{"compound": "bare Si(100)-p(2×2) surface with asymmetric dimers", "system": "one impact of a neutral 50 eV Ne atom, incident along the normal, aimed at a point 0.1 Å from the highest Si atom, on a line that passes 0.10 Å from Si at the top and 1.82 Å from Si 1.4 Å below the top, slab at 0 K", "method": "r2SCAN molecular dynamics", "remark": "not checked against measurements; the pseudopotentials make the closest collision's repulsion too low; the slab is thin for this impact; one trajectory, not a mean", "kinetic energy of the reflected Ne [eV]": 2.17, "share of its energy that the reflected Ne keeps [%]": 4.3, "exit angle of the reflected Ne (from the normal) [degrees]": 37, "scattering angle of the reflected Ne (from its incident direction) [degrees]": 143}
{"compound": "non-crystalline In–Ga–Zn oxide with [In]:[Ga]:[Zn] = 4:1:1", "system": "O atom (neighbours In at 2.12 Å (which has 6 O), In at 2.16 Å (6 O), In at 2.17 Å (6 O), In at 2.26 Å (5 O)), defect-free, quenched sample 5", "method": "r2SCAN ΔSCF", "remark": "not checked against measurements; a learned potential made the glass", "core-level O 1s binding-energy shift (relative to its element's mean in the defect-free film) [eV]": 0.10}
{"compound": "clean Al(111)", "system": "C atom (in CH3; bonded to 3 H, and to Al of the surface) of the adsorbed product of the step AlMe2(OiPr) → AlMe(OiPr)* + Me*, coverage 0.91 per nm²", "method": "PBEsol ΔSCF on r2SCAN+rVV10 geometries", "remark": "not checked against measurements; the product may have lower forms", "core-level C 1s binding-energy shift (relative to C bonded to 3 H and Al in gaseous AlMe2(OiPr), after adding the adsorbate-free surface's work function) [eV]": -2.29}
{"compound": "reaction Ir(cod)(Cp)* → Ir(cyclo[CCH2CH2CHCHCH2CH2CH])(Cp)* + H* on Ir(211) precovered with 5.5 H per nm²", "system": "1.82 nm² cell, cod: 1,5-cyclooctadiene", "method": "RPBE//rev-vdW-DF2", "remark": "an adsorbate's ring lies on the surface, and has nearly left its metal; the barrier may be far too high, as the path may not begin at the reactant's lowest pose; the reactant is unbound in this method, so this means little", "activation barrier from the adsorbed reactant [eV]": 0.51}
{"compound": "bare AlN(10-10)", "system": "ordered monolayer of the phosphonic acid C4H11O3P (R-PO(OH)2 → RPO3H* + H*, R = butyl, H* on a surface anion), 4.32 molecules per nm², 2 per cell", "method": "rev-vdW-DF2", "remark": "this kind of calculation missed its lab check; such tilts were far too large; protons moved, so the layer isn't quite the equation's product; the molecules pull a cation off the surface, and may etch it", "mean tilt of the tails from the surface normal [degrees]": 40.5}
{"compound": "a single Ti adatom at a close-packed step of fcc Co(100)", "method": "transition-state theory on RPBE", "remark": "the same calculation in r2SCAN+rVV10 missed its lab check on barriers; the prefactor is assumed, and may be tenfold off", "rate per path of descending the step by exchange (25 °C) [s⁻¹]": 5400, "rate per path of descending the step by exchange (100 °C) [s⁻¹]": 290000, "rate per path of descending the step by exchange (250 °C) [s⁻¹]": 2.8e+07, "rate per path of descending the step by exchange (400 °C) [s⁻¹]": 3.4e+08}
{"compound": "clean Cu(111)", "system": "Cl atom (in Cl3Mo; bonded to Mo, and to 2 Cu of the surface) of the adsorbed product of the step MoCl4* → MoCl3* + Cl* (earlier: MoCl5 dissociates at its bond to Cl), coverage 1.14 per nm²", "method": "PBEsol ΔSCF on r2SCAN+rVV10 geometries", "remark": "its lab check passed, but had no case like this; the product may have lower forms", "core-level Cl 2p3/2 binding energy (from the Fermi level, calibrated to one measured line) [eV]": 198.61}
{"compound": "displacement of 2 H₂O from aqueous [Co(C₂H₈N₂)(H₂O)₄]³⁺ by one C₂H₈N₂ to form [Co(C₂H₈N₂)₂(H₂O)₂]³⁺", "system": "ligand, in any protonation state: ethylenediamine", "method": "PBE0-D3(BJ)/SMD//B3LYP-D4 with no outer waters", "remark": "the same calculation in ωB97M-V/SMD missed its lab check; the method's mean absolute error on like measurements is 10.0 log units", "log10 of the binding constant at 25 °C": 26.0}
{"compound": "isolated Mn adatom on Zn(0001) at an A step (square microfacet)", "method": "transition-state theory on PBEsol with r2SCAN+rVV10's prefactor", "remark": "the same calculation in r2SCAN+rVV10 missed its lab check on barriers; the adatom is metastable, as it's lower once it enters or rearranges the surface; the prefactor is assumed, and may be tenfold off", "rate per path of hopping on the terrace (25 °C) [s⁻¹]": 4.6e+09, "rate per path of hopping on the terrace (100 °C) [s⁻¹]": 1.6e+10, "rate per path of hopping on the terrace (250 °C) [s⁻¹]": 7.1e+10}
{"compound": "2H-WSe₂", "space_group": "P6₃/mmc, No. 194", "system": "W vacancy paired with O on the Se site, 2H polytype, at the measured lattice, charge -2, C1 but nearly Cs symmetry, local vibrational mode: the 3rd highest of 3", "method": "RPBE", "remark": "the ground state's spin is unsure; may lie within the host's longitudinal optical band", "harmonic wavenumber (72-site cell, one k-point) [cm-1]": 307}
{"compound": "hydrogen diffusion along the Σ11 (113)[11̄0] symmetric tilt grain boundary in face-centered cubic gold", "method": "RPBE", "remark": "the same calculation in r2SCAN missed its lab check", "migration barrier of the interstitial H (along [1-10]) [eV]": 0.19, "migration barrier of the interstitial H (along [33-2]) [eV]": 0.22}
{"compound": "WO₂ on the Si-terminated tetragonal WSi₂(112) surface at an initial O coverage of 12.9 atoms/nm²", "system": "1.24 nm² cell", "method": "rev-vdW-DF2", "remark": "the surface itself rearranges; the layer rearranges into a higher form than its reference, and a lower one may exist; may include a further rebuilding of the surface", "net Bader charge on the adsorbate [e]": -1.46, "work function change on adsorption [eV]": -0.35, "highest harmonic wavenumber of the adsorbate [cm-1]": 690}
{"compound": "PH₃ on GaN(0001) covered by Cl at three-quarters of a monolayer, counted per top Ga atom", "system": "coverage 0.95 per nm², intact", "method": "RPBE-D3//r2SCAN+rVV10", "remark": "not checked against measurements; the slab has an unscreened polarization field; at best metastable, as a reacted form is lower in r2SCAN+rVV10; a bond of the surface opens", "adsorption energy (negative if bound) [eV]": -0.38}
{"compound": "gas-phase adduct of Co(CO)₂(NO) with HBr preceding oxidative addition to form CoHBr(CO)₂(NO)", "system": "singlet", "method": "ωB97X-D3(BJ)", "remark": "spin-contaminated", "entropy at 298 K and 1 bar relative to the separated reactants [J/(mol K)]": -124.6, "total Hirshfeld charge on the first reactant's atoms [e]": -0.21, "magnitude of the net spin population on the first reactant's atoms": 0.02}
{"compound": "Ni2Al3", "space_group": "P-3m1", "system": "Br migration by the interstitial mechanism, at rest Br takes a site of Ni and pushes that atom out, in the fastest direction, within the (001) plane", "method": "RPBE + harmonic transition-state theory on rescaled r2SCAN geometries and vibrations", "remark": "not checked against measurements; the lowest interstitial has a host atom off its site, which may take a high barrier to reach; one saddle of the network is mostly a move of host atoms, with an assumed prefactor; most of the impurity would be trapped at vacancies, so a measured diffusivity would be lower; reaching this path from the most stable site may cost more", "log10 of the diffusivity in m²/s (100 °C)": -18.8, "log10 of the diffusivity in m²/s (400 °C)": -13.7, "log10 of the diffusivity in m²/s (800 °C)": -11.3, "activation energy of diffusion (Arrhenius slope at 400 °C) [eV]": 0.86, "log10 of the diffusion prefactor D0 in m²/s (400 °C)": -7.3}
{"compound": "(111) surface of TiN with a full NH overlayer where the next nitrogen layer would lie", "system": "N atom (bonded to N and 3 Ti of the surface) of adsorbed atomic N, coverage 1.08 per nm²", "method": "r2SCAN+rVV10", "remark": "an idealized termination; a bond of the surface opens", "bond length N-N (to the surface) [Å]": 1.36, "shortest bond length N-Ti (to the surface) [Å]": 1.99, "longest bond length N-Ti (to the surface) [Å]": 2.04, "height above the adsorbate-free surface's top heavy atom [Å]": 0.1}
{"compound": "amorphous Ga-Zn-O with Ga:Zn = 2:1", "system": "H atom (neighbours Ga at 1.58 Å (which has 3 O), Zn at 1.78 Å (4 O); nearest O at 2.38 and 2.61 Å) at an O vacancy holding two H (charge +2; as one H on metal and a hydroxyl; the missing O was bonded to 2 Ga and 2 Zn; nearest metals Ga at 1.7 Å, Ga at 2.3 Å, Zn at 2.4 Å, Zn at 2.5 Å and Ga at 3.5 Å)", "method": "HSE06 on r2SCAN geometries", "remark": "such values missed their lab check, which had only other elements; a learned potential made the glass", "quadrupole coupling C_Q of ²H [MHz]": 0.095, "field-gradient asymmetry η": 0.19}
{"compound": "undercoordinated In with one dangling bond, two bonds to P and one to O near the interface of Al₂O₃-capped, In-terminated InP(001)", "system": "0.5 Å into the InP from interface 1, the upper cation-terminated (001) face of InP against Al2O3, total charge +1, reaction: In-H → bare In + H in a nearby bond", "method": "HISS + transition-state theory with a kT/h prefactor", "remark": "one path at one site in one model; the bonds that change differ from those named; not checked against measurements", "log10 of the zero-point-corrected reverse rate per second (at 125 °C)": 4.3, "log10 of the zero-point-corrected reverse rate per second (at 400 °C)": 8.1}
{"compound": "trigonal Ta₂N", "space_group": "P3̄m1, No. 164", "system": "substrate-free layer, 1.96 nm thick, parallel to the (0001) plane, 12 atomic layers, both faces Ta-terminated and cut 1.26 Å above the next N layer, 300 K, current along [11-20]", "method": "RPBE on rescaled r2SCAN geometries", "remark": "not checked against measurements", "ballistic conductance per width (Fermi level shifted by -0.2 eV) [G₀/nm]": 15.0, "ballistic conductance per width (Fermi level shifted by -0.1 eV) [G₀/nm]": 14.7, "ballistic conductance per width (Fermi level shifted by +0.1 eV) [G₀/nm]": 15.1, "ballistic conductance per width (Fermi level shifted by +0.2 eV) [G₀/nm]": 15.2}
{"compound": "cubic CoSi₂", "space_group": "Fm3̄m, No. 225", "system": "one added atom of silicon, having taken the site of one Co, which it pushed off", "method": "DFT (r2SCAN)", "relaxation volume (192-site supercell) [Å³]": 13.1, "distance from the defect atom to the nearest Co atom [Å]": 2.21, "Bader charge of the Si defect atom [e]": -0.36}
{"compound": "product complex (PC) for the ligand exchange TaH₂(CH₃)Cl₂(g) + BH₃(g) → TaH₃Cl₂(g) + BH₂CH₃(g)", "system": "singlet", "method": "ωB97X-D3(BJ)", "entropy at 298 K and 1 bar relative to the separated reactants [J/(mol K)]": -165.9, "Ta-B distance (additional bond between the two reactants) [Å]": 2.20, "Ta-B Mayer bond order (additional bond between the two reactants)": 0.62, "Ta-H distance (additional bond between the two reactants) [Å]": 1.98, "Ta-H Mayer bond order (additional bond between the two reactants)": 0.35, "total Hirshfeld charge on the first reactant's atoms [e]": 0.00}
{"compound": "α-cristobalite SiO₂(101) with 4.9 NH₂ per 100 Å²", "system": "etch step (*O)3SiF + HCl(g) → (*O)2SiClF + *OH (HCl breaking the Si-O back bond), 1.63 nm² cell", "method": "transition-state theory on rev-vdW-DF2//r2SCAN+rVV10", "remark": "r2SCAN+rVV10 missed its lab check on barriers; a proton is already shared or passed in the adsorbed state; the surface is metastable, as it has a lower form", "log10 of the rate constant of crossing the barrier in s⁻¹ (from the adsorbed state, 25 °C)": -15.3, "log10 of the rate constant of crossing the barrier in s⁻¹ (from the adsorbed state, 250 °C)": -3.3, "log10 of the rate constant of crossing the barrier in s⁻¹ (from the adsorbed state, 600 °C)": 3.2}
{"compound": "o-HfO₂", "space_group": "Pca2₁, No. 29", "system": "native O interstitial paired with Zr on the Hf site, charge -1, spin 1/2, about C1 symmetry, nucleus: O with 3 Hf at 2.03 to 2.18 Å, 2.37 Å from the atom with the most spin", "method": "DD-PBE0 on HSE06 geometries", "remark": "this charge is never the stable one; the electron may be partly the host's own", "isotropic ¹⁷O hyperfine coupling a [MHz]": -3.91, "axial ¹⁷O hyperfine coupling b (A∥ = a + 2b) [MHz]": -3.22, "quadrupole coupling eQVzz/h of ¹⁷O [MHz]": 1.14, "net spin on the atom (in its Voronoi cell) [electrons]": 0.017}
{"compound": "second transition state in the aqueous oxidation of the Si-H bond of Si(GeH3)3-H (a cluster model of SiGe) by H2O2 with F⁻", "system": "3 further explicit waters, etchant at 1 mol/L, its parts already together, multistep oxidation; at this point: H-O forms, Si-H breaks, O-O breaks and H transfer", "method": "ωB97M-V/SMD//B3LYP-D4", "Si-H Wiberg bond order (bond to the leaving group)": 0.59, "intrinsic atomic orbital charge on the central Si [e]": 0.51, "intrinsic atomic orbital charge on the leaving H [e]": -0.21}